{"compound": "CaAu2In", "space_group": "P63/mmc", "system": "(10-10) surface, 4.1 Å film", "method": "r2SCAN", "remark": "doubtful", "work function φ [eV]": 3.58}
{"compound": "K3RbCd2Cl4Br4", "space_group": "Amm2", "method": "HSEsol", "remark": "doubtful: it includes the strain energy of another functional's geometry", "ΔH_mix relative to Rb2CdCl2Br2 (I4/mmm) and K2CdCl2Br2 (I4/mmm) [meV/atom]": 0.635}
{"compound": "Al2CoCuIr2Ti2", "space_group": "P-4m2", "method": "PBEsol+DMFT", "largest local d moment surviving at long times in the paramagnet [μB]": 0.766, "largest unscreened (instantaneous) d-shell local moment [μB]": 1.559}
{"compound": "BiCu4Mg", "space_group": "F-43m", "method": "LDA", "ΔEf [eV atom⁻¹]": 0.01}
{"compound": "H-phase AlCTi2", "system": "point defect Au_Ti, 1 in 16", "method": "HSE06", "D(E) averaged from about 0.4 eV below to about 0.4 eV above EF [states/eV per atom]": 0.350}
{"compound": "Ni5V", "space_group": "Cmmm", "system": "neutral point defect Vac_V, 36-atom cell, Ni-rich", "method": "PBEsol", "formation enthalpy [eV]": 1.74}
{"compound": "CdZnGeO4", "space_group": "Cm", "system": "N substituting for O (site 4 of 8), 12.5% N", "method": "rev-vdW-DF2", "net spin magnetisation per cell [μB]": 1, "largest local magnetic moment (spin contribution) [μB]": 0.422}
{"compound": "Cu2Te2O5Cl2", "space_group": "P-4", "system": "F substituting for Cl, 1 in 8", "method": "r2SCAN", "remark": "not the ground state", "unit cell dimension a [Å]": 7.666, "c-axis length [Å]": 6.298, "average distance from the dopant site to its nearest neighbor [Å]": 1.854, "change in cell volume per atom [%]": -1.085}
{"compound": "HfN4Ti2Zr", "space_group": "P4mm", "system": "(110) surface plane, 6.6 Å film", "method": "HSE06", "calculated bandgap energy [eV]": 0.00}
{"compound": "Ba4Se2IBr", "space_group": "P2/m", "method": "BEEF-vdW", "D(E) averaged from about 0.4 eV below to about 0.4 eV above EF [states/eV per atom]": 0.480}
{"compound": "NbS (niobium monosulfide)", "space_group": "P-3m1", "system": "point defect O_S, 1 in 18", "method": "HSE06", "ΔE_sub [eV]": -0.35}
{"compound": "NiPdSb", "space_group": "F-43m", "system": "(110) surface plane, 10.4 Å film", "method": "HISS", "remark": "doubtful: it includes the strain energy of another functional's geometry", "surface formation energy [J m⁻²]": 1.14}
{"compound": "Bi2Sb2SeTe5", "space_group": "C2/m", "system": "neutral point defect V_Bi, 30-atom cell, from the pure elements", "method": "r2SCAN+D3(BJ)", "remark": "doubtful: it includes the strain energy of another functional's geometry", "formation enthalpy [eV]": 2.87}
{"compound": "AgBr6Na2Sb", "space_group": "R3", "system": "neutral point defect V_Br (site 1 of 2), 40-atom cell", "method": "r2SCAN", "mean radial displacement of the defect's first coordination shell (positive outward) [Å]": 0.129, "maximum host-atom displacement Δr_max [Å]": 0.519}
{"compound": "Al2Co10NbPt2W", "space_group": "Imm2", "method": "PET-OMat-S (machine-learned potential)", "ΔEf [eV atom⁻¹]": -0.20}
{"compound": "SrLaCu2Sb2", "space_group": "P-3m1", "method": "MACE-MPA-0 (machine-learned potential)", "remark": "without LO-TO splitting", "highest phonon wavenumber at q = 0 (without LO–TO splitting) [cm^-1]": 169}
{"compound": "YGaI4", "space_group": "C2/m", "method": "r2SCAN+rVV10", "unit cell dimension a [Å]": 15.62, "lattice parameter b [Å]": 4.401, "c-axis length [Å]": 7.963}
{"compound": "AlGa2In2N5", "space_group": "Cm", "method": "PBEsol", "calculated width of the largest electronic gap close to EF [eV]": 0.783, "calculated E_gap (HOMO-LUMO) [eV]": 0.783}
{"compound": "Ni2Si (dinickel silicide)", "space_group": "P-62m", "system": "(10-10) surface plane, 22.1 Å film", "method": "HSE06", "calculated bandgap energy [eV]": 0.00, "expt.": "bulk Ni2Si (Pnma): band gap = 0 eV (metallic, no gap)"}
{"compound": "LiNa3Po4S4Se4", "space_group": "C222", "method": "PET-MAD-S 1.6 (machine-learned potential)", "bulk elastic modulus [GPa]": 46}
{"compound": "TlF (thallium fluoride)", "system": "thin (010)-oriented layer, about 9 Å thick, with Cs for the outermost Tl", "method": "PBEsol", "average nearest-neighbor distance [Å]": 2.575, "thickness d from the bottommost to the topmost atom [Å]": 7.089, "shortest interatomic distance between a substituted site and the remainder of the film [Å]": 2.754}
{"compound": "lanarkite-type dilead molybdate", "system": "point defect H_O (site 3 of 4), 1 in 20", "method": "HSE06", "remark": "doubtful: two programs disagree under PBEsol", "largest local magnetic moment (spin contribution) [μB]": 0.426}
{"compound": "CaCuRuSrZn6", "space_group": "Cm", "method": "PET-OMat-S (machine-learned potential)", "bulk elastic modulus [GPa]": 57}
{"compound": "Pd6Ge2Sb", "space_group": "P31m", "system": "Pb substituting for Sb, 1 in 6", "method": "r2SCAN+rVV10", "remark": "doubtful", "ΔE_sub [eV]": 0.63}